[PBEsol at r2SCAN's lattice] 4H-SiC, H in an interstitial position next to a substitutional O impurity at the C site, 4H polytype, charge -1, C1 symmetry, local vibrational mode: the 2nd highest of 4, a bend or wag of H across its bonds to Si and Si: vibrational frequency in the harmonic approximation = 1287 cm^-1
[DFT-PBEsol] clean Si(111)-2×2 with adatoms, band of the Si-Si stretch of SiH3 bonded to Si (mixed with the Si-Si stretch of SiH2 bonded to two Si; motion of the slab's own bonds; one mode per cell) at the reacting site after the step Si2H6(g) → Si2H5* + H* (at an adatom and the nearest rest atom (bare Si and bare Si)), 1.5 nm² cell (remark: the product may have lower forms): vibrational frequency in the harmonic approximation = 387 cm^-1
[DFT-r2SCAN] w-AlN, H in an interstitial position next to a vacancy on the Al sublattice, charge -2, Cs symmetry, local vibrational mode: the 3rd highest of 3, a bend or wag of H across its bond to N: vibrational frequency in the harmonic approximation = 993 cm^-1, ν̃_harm (¹⁴N → ¹⁵N at an N 1.03 Å from the defect H) = 989 cm^-1
[r2SCAN+rVV10] hydroxylated (1̄11) surface of monoclinic HfO₂ with 2.3 terminal OH/nm² and 2.3 bridging OH/nm², band of the torsion of OH bonded to Hf (mixed with the Hf-O stretch of OH bonded to Hf; 4 modes per cell) at the reacting site before the step O-H* + HfI4 → O-HfI3* + HI, 1.3 nm² cell (remark: such values missed their lab check in r2SCAN+rVV10; less sure, as it couples to atoms that were held): intensity-weighted band centre (harmonic) = 536 cm^-1, harmonic frequency with H replaced by D = 446 cm^-1
[PBEsol at r2SCAN's lattice] α-quartz SiO₂, substitutional Zr impurity at the Si site next to a substitutional C impurity at the Si site, charge 0, C1 symmetry, local vibrational mode: the highest of 5, in a phonon gap (remark: its lab check passed, but had no case like this; the structure may be metastable in r2SCAN): vibrational frequency in the harmonic approximation = 1011 cm^-1
[HSE06 at r2SCAN's lattice] wurtzite GaN in P6₃mc, interstitial N next to a substitutional Fe impurity at the Ga site, charge -1, Cs symmetry, local vibrational mode: the highest of 3, mainly a stretch of N-N: vibrational frequency in the harmonic approximation = 1213 cm^-1
[RPBE at r2SCAN's lattice] bixbyite In₂O₃, N in an interstitial position, charge 0, C1 symmetry, local vibrational mode: the highest of 3, mainly a stretch of O-N (remark: its lab check passed, but had no case like this): vibrational frequency in the harmonic approximation = 1130 cm^-1
[RPBE at r2SCAN's lattice] α-Al₂O₃ in R3̄c, H in an interstitial position, charge -1, S6 symmetry, local vibrational mode: the highest of 2, an asymmetric Al-H-Al stretch (remark: rough, as the stretch pulls hard on its neighbours): vibrational frequency in the harmonic approximation = 2151 cm^-1